Simulation summary

- Si(100)-(2×1), with one F on each dimer atom, one impact of a neutral 25 eV Cl atom, incident along the normal, on a line that passes 1.31 Å from Si 2.5 Å below the top and 0.63 Å from Si 3.9 Å below the top, slab at 0 K: r2SCAN+rVV10 on r2SCAN geometries (remark: not checked against measurements; not converged with the k-mesh; one trajectory, not a mean) lasting energy change (of the relaxed slab holding the Cl and whatever left it, at rest, over the untouched slab and the free projectile) 2.90 eV
- bare p(2×2)-reconstructed Si$_{0.5}$Ge$_{0.5}$(100) surface with buckled dimers, one impact of a neutral 50 eV Ar atom, normal incidence, impact parameter 0.80 Å to a topmost Ge and 1.81 Å to a second Ge 1.5 Å below the top, T = 0 K: r2SCAN meta-GGA (remark: not checked against measurements; not converged with the k-mesh; one trajectory, not a mean) lasting energy change (of the relaxed slab and whatever left it, at rest, over the untouched slab and the free projectile) 12.70 eV
- Mo(110)-(2×1)-O, 0.5 ML O in threefold hollow sites, one impact of a neutral 50 eV Ar atom, incident at 75° from the normal, on a line that passes 1.74 Å from O 1.1 Å above the top and 1.92 Å from O 1.1 Å above the top, slab at 0 K: r2SCAN meta-GGA (remark: not checked against measurements; one trajectory, not a mean) lasting energy change (of the relaxed slab and whatever left it, at rest, over the untouched slab and the free projectile) 0.43 eV
- bare amorphous Al2O3, one impact of a neutral 35 eV Ar atom, incident along the normal, aimed at a point 0.1 Å from the highest Al atom, on a line that passes 0.10 Å from Al 0.5 Å below the top and 1.69 Å from O at the top, slab at 0 K: r2SCAN+rVV10 on r2SCAN geometries (remark: not checked against measurements; one trajectory, not a mean; a learned potential made the glass) lasting energy change (of the relaxed slab and whatever left it, at rest, over the untouched slab and the free projectile) 0.28 eV
- bare W(110) surface, one impact of a neutral 75 eV Ar atom, perpendicular incidence, nominal impact point 0.1 Å from the topmost W, incidence axis 0.10 Å from W in the top layer and 1.48 Å from W 2.1 Å below that layer, T$_s$ = 0 K: RPBE on r2SCAN geometries (remark: not checked against measurements; a longer run might end differently; one trajectory, not a mean) lasting energy change (of the relaxed slab and whatever left it, at rest, over the untouched slab and the free projectile) 4.08 eV
- bare Ru(0001) surface, one impact of a neutral 75 eV Ar atom, perpendicular incidence, nominal impact point 0.1 Å from the topmost Ru, incidence axis 0.10 Å from Ru in the top layer and 1.48 Å from Ru 2.0 Å below that layer, T$_s$ = 0 K: r2SCAN+rVV10 on r2SCAN geometries (remark: not checked against measurements; not converged with the k-mesh; one trajectory, not a mean) lasting energy change (of the relaxed slab and whatever left it, at rest, over the untouched slab and the free projectile) 6.21 eV
- rearranged amorphous Si$_3$N$_4$ with NH$_2$ and NH groups, one impact of a neutral 5 eV O atom, normal incidence, impact line 1.12 Å from a N atom 4.2 Å below the top and 0.41 Å from a Si atom 5.2 Å below the top, slab at 0 K: r2SCAN meta-GGA (remark: not checked against measurements; one trajectory, not a mean; a learned potential made the glass) lasting energy change (of the relaxed slab holding the O and whatever left it, at rest, over the untouched slab and the free projectile) -1.46 eV
- initially bare monoclinic HfO2(-111), after adding 10.7 HF per nm², one impact of a neutral 50 eV Ar atom, incident along the normal, on a line that passes 1.26 Å from H 0.3 Å below the top and 1.79 Å from F 0.2 Å below the top, slab at 0 K: r2SCAN meta-GGA (remark: not checked against measurements; a longer run might end differently; one trajectory, not a mean) lasting energy change (of the relaxed slab and whatever left it, at rest, over the untouched slab and the free projectile) 1.28 eV
- adsorbate-free amorphous InGaZnO$_4$, one impact of a neutral 35 eV Ar atom, 0° incidence, aimed 0.1 Å from the midpoint of the widest opening between the uppermost atoms, line of flight 1.13 Å from an O atom lying 1.8 Å beneath the top and 1.83 Å from a Zn atom lying 2.4 Å beneath the top, T$_{slab}$ = 0 K: r2SCAN+rVV10 on r2SCAN geometries (remark: not checked against measurements; one trajectory, not a mean; a learned potential made the glass) lasting energy change (of the relaxed slab and whatever left it, at rest, over the untouched slab and the free projectile) 3.21 eV
- monolayer of MoS2, one impact of a neutral 25 eV Cl atom, incident along the normal, on a line that passes 1.44 Å from S at the top and 1.89 Å from S at the top, slab at 0 K: RPBE on r2SCAN geometries (remark: not checked against measurements; a longer run might end differently; one trajectory, not a mean) lasting energy change (of the relaxed slab holding the Cl and whatever left it, at rest, over the untouched slab and the free projectile) -0.57 eV